Computed values

## InGaZnO4 (No. 10), silicon–vacancy complex (Si_Ga–V_O), Ga and Zn ordered in rows, charge +1, on the O site with 2 Ga at 1.88 to 2.15 Å and 2 Zn at 1.97 Å, atom: Si with 4 O at 1.63 to 1.66 Å, part of the defect
PBEsol ΔSCF on r2SCAN geometries results
remark: such values missed their lab check; the frozen core may make Si's shifts 10 to 20% too large
Si 2p binding energy minus that of silicon substituting for gallium in charge state +1: -0.03 eV

## amorphous SiO2 film surface with an areal OH density of 4.1/nm², MoCl5 adsorbed on a full inhibitor layer of (3-aminopropyl)triethoxysilane (bound by APTES + H* → SiC7H18NO2* + C2H6O; 1.4 per nm²), less one molecule per cell,, 1.45 nm² of surface per supercell
transition-state theory on r2SCAN+rVV10 results
remark: not checked against measurements; one patch of a glass that a learned potential made; the slab has a lower form; with estimated vibrations
Arrhenius parameter Ea of molecular desorption at 400 °C: 1.47 eV
log10 of the prefactor of molecular desorption in s⁻¹ at 400 °C: 17.9
log10[k_des,mol (s⁻¹)] at 250 °C: 3.7
log10[k_des,mol (s⁻¹)] at 400 °C: 6.9
log10[k_des,mol (s⁻¹)] at 550 °C: 8.9

## gas-phase dissociation Si2H5(NiPr2)⁻ → SiH3SiH2NCH(CH3)2 + iPr⁻, parent molecule: (diisopropylamino)disilane
ωB97M-V//ωB97X-D3(BJ) results
remark: not checked against measurements; the ion is at best metastable
E_diss at 0 K: 3.06 eV

## LaIr3B2 (P6/mmm), r2SCAN structure
HSE06 + Boltzmann transport with a constant relaxation time results
remark: the same calculation in r2SCAN missed its lab check on Hall coefficients for a constant mean free path; so anisotropic that a polycrystal's value can lie far from the mean
ordinary RH (B ∥ a, B → 0, 295 K): 6.86 ×10⁻¹⁰ m³/C
initial slope dρ_H/dB of the ordinary Hall resistivity at 295 K for B ∥ c (negative if electron-like): 4.50 ×10⁻¹⁰ m³/C
orientationally averaged weak-field ordinary Hall coefficient at 295 K: 6.07 ×10⁻¹⁰ m³/C

## CFCCHC(CF2)O(a) → CF2CCHCCF(a) + O(a) on the Al-terminated (001) face of θ-CuAl2
rev-vdW-DF2 results
O-C bond length in the transition state (breaking bond): 1.96 Å
TS imaginary mode frequency with a frozen slab (absolute value): 387 1/cm
q_Bader(ads) at the TS: -3.43 e
ZPE correction to the forward barrier: -0.09 eV

## reaction Rh(EtCp)* + O* → Rh* + cyclo[C(CH2CH3)(O)CHCHCHCH]* on Rh(211)
rev-vdW-DF2 results
remark: this method puts whole depositions too far uphill
reaction energy with each species adsorbed separately: 1.08 eV

## 0.5 ML O(3-fold hollow)/Mo(110)-(2×1), surface Mo atom (bonded to 2 O and 10 Mo, and to O of the adsorbate; 1.1 Å below the adsorbate-free surface's top heavy atom) beside intact adsorbed CF3COOH, at a coverage of 0.89/nm²
r2SCAN on r2SCAN+rVV10 geometries results
remark: at best metastable, as a reacted form is lower
ground-state partial charge on Mo from Bader analysis: 0.71 e
Q_Bader of Mo (final state, incl. core-hole charge): 0.25 e

## O vacancy with added H near the interface of Al2O3 on GaN(0001), 0.8 Å from the Ga-face GaN (0001) interface (interface 1) into the amorphous Al2O3
r²SCAN results
remark: one site in one model; not checked against measurements
binding energy (positive if bound) relative to interstitial H 5.1 Å into the amorphous Al2O3 (Fermi level at the CBM of GaN): 0.51 eV

## gas-phase ion-pair formation e⁻ + MoOCl(NMe2) → MoOCl⁻ + NMe2⁺ + e⁻
B2GP-PLYP-D3(BJ)//ωB97X-D3(BJ) results
remark: not checked against measurements; a ground state's spin is unsure; the ion is taken intact, though it has a lower isomer
reaction threshold energy from thermochemistry at 0 K: 10.84 eV

## amorphous phase of Si3N4, reaction Si-N + NH3 → Si-NH2 + H-N of one molecule with one Si-N bond, mean from a sample of 3 typical bonds
r2SCAN on r2SCAN+rVV10 geometries results
remark: barely checked against measurements; a learned potential made the glass; probably about 0.2 eV too low, to judge by coupled cluster on molecules; many such bonds gave no path; at some sites the attacked bond doesn't fully break; at some sites a higher saddle may lie on the way; at some sites it includes the molecule's move from another atom, where it may react more easily; at some sites the molecule is no longer intact at the start
activation energy relative to the molecule's lowest-energy state next to the bond: 1.10 eV

## the gas-phase ligand exchange WOF4 + Si2H6 → WH(O)F3 + SiH3SiH2F
r2SCAN-D4//ωB97X-D3(BJ) (ωB97X-V for some structures) results
remark: not checked against measurements
enthalpy of activation at 298 K (singlet pathway, from separated reactants): 80.1 kJ/mol

## intermediate in the aqueous cleavage of the Si-H bond of Si(OSiH3)3-H (a cluster model of silicon's native oxide) by HF, 3 further explicit waters, etchant at 1 mol/L, associative path; at this point: adduct
B3LYP-D4/C-PCM results
distance between the central Si and the leaving H: 1.477 Å
Si–F bond distance (new bond): 1.752 Å
angle between the newly formed bond and the leaving-group bond: 89 degrees

## amorphous Al2O3 film surface with an areal OH density of 7.2/nm², reaction Mo(CO)6 → Mo(CO)5* + CO at a full inhibitor layer of isopropanol (bound by iPrOH + OH* → C3H7O* + H2O; 3.6 per nm²), 1.11 nm² of surface per supercell
r2SCAN+rVV10 results
remark: not checked against measurements; a surface atom is drawn up, over an unknown barrier; from a constrained structure, not a true saddle; one patch of a glass that a learned potential made; the slab has a lower form
transition-state energy relative to the separated reactants: 3.89 eV
activation barrier from the adsorbed state: 4.39 eV

## substitutional Br impurity at a lattice site 0.3 Å beneath the (10-11) surface of Ru, Br moves off-site on relaxation
rev-vdW-DF2 results
Br height above the topmost atoms of the clean surface: 1.61 Å
Br offset from the lattice site: 2.07 Å
distance between Br and the closest Ru atom: 2.53 Å
Bader charge of the bromine atom: -0.35 e
maximum host-atom displacement: 0.05 Å

## oxygen interstitial (O_i) in amorphous In-Zn oxide with In:Zn = 5:1, at a site where it rests at charge 0 as a peroxide ion, with O bonded to In at 2.31 Å, In at 2.36 Å, In at 2.42 Å, and O bonded to Zn at 2.06 Å, In at 2.20 Å, In at 2.39 Å, Fermi level at the conduction band minimum, against ½O2
HSE06 (relaxed in HSE06) results
remark: a learned potential made the glass; not checked against measurements, and a related check on crystals missed; one site in one model; a lower form of another sort isn't counted
charged-state formation energy (q = -1): 0.72 eV

## 2H-AlN, silicon substituting for nitrogen (Si_N)
DD-RSH-CAM results
remark: this method missed its lab check on levels
ZPL of the conduction-band-to-defect transition (initial charge state 0): 2.91 eV
lattice relaxation energy for electron capture by the 0 charge state: 0.71 eV
mean phonon energy ħω for electron capture at q = 0: 80 meV
lower bound to the Huang-Rhys S factor for electron capture at a centre in charge state 0: 8.9
classical energy barrier to non-radiative electron capture by the defect in charge state 0: 1.68 eV
luminescence peak if a centre of charge 0 captures an electron radiatively: 2.19 eV